WC-type MoC was studied in RPBE//rev-vdW-DF2 (remark: not checked against measurements), where its ΔEf equals -0.10 eV atom⁻¹. Experiment gives it a formation enthalpy of -8.4 kJ/mol, or -0.0435 eV/atom (simple hexagonal, 298 K).
Ta5N6 (P63/mcm) was studied in RPBE on r2SCAN geometries, where its ΔEf equals -0.93 eV atom⁻¹.